[rev-vdW-DF2] α-cristobalite SiO2(101) slab bearing 4.9 single silanols (≡Si-OH) per square nanometer of surface, band of the O-H stretch of weakly hydrogen-bonded OH bonded to Hf and Si (one mode per cell) at the reacting site after the step O-HfI3* + H2S → O-HfI2(SH)* + HI (earlier: HfI4 binds at O-H and loses I as HI), 1.6 nm² supercell (remark: the product may have lower forms): mean bond distance of the stretching bonds = 0.986 Å
[r2SCAN meta-GGA] monoclinic HfO2 in P21/c, S on O's site next to Sc on Hf's site, charge +1, on the O site with 3 Hf at 2.04 to 2.14 Å (remark: such values missed their lab check): ΔEB(O 1s) w.r.t. perfect bulk (initial-state approx., 1 atom, 4.8 Å from defect center) = 0.42 eV, ΔEB(O 1s) w.r.t. perfect bulk (initial-state approx., 1 atom, 4.9 Å from defect center) = 0.40 eV
[RPBE] Re segregant at the coincidence interface between Cu(111) and β-Si3N4(0001), one solute per 0.50 nm² of interface, lattice-matched at 9:1 surface cells with a 0° twist, mismatch strain of -0.3% and -0.3% taken up by Si3N4 (remark: the same calculation in r2SCAN missed its lab check; an idealized interface, with no sites tried inside the Si3N4; the fracture surfaces are metastable; the conductor would break within itself first; holds only for this coverage, as the guest rebuilds the face; includes a transfer of charge that parted faces wouldn't have): Rice-Wang embrittlement energy per solute atom, signed negative for embrittlers and positive for cohesion enhancers, solute ending up on the Si3N4 fracture surface = -0.05 eV
[r2SCAN meta-GGA] O_i point defect near the interface of a-HfO2 on a-In2O3, 1.7 Å into the amorphous HfO2 from interface 2, bonded to 2 In + 1 O at charge +2, bonded to 2 Hf + 1 In at charge -2, Fermi level at the VBM of amorphous In2O3, against O2 molecules (remark: one site in one model; not converged with the cell's size; its depth differs with its charge; not checked against measurements): formation energy for a defect charge of +2 = -0.83 eV